First-principles data

tetragonal Ti<sub>2</sub>FeCoSb<sub>2</sub> (I-42d, tetragonal), (110) surface plane, 8.3 Å thick film by WC → net magnetization 0.13 μB/atom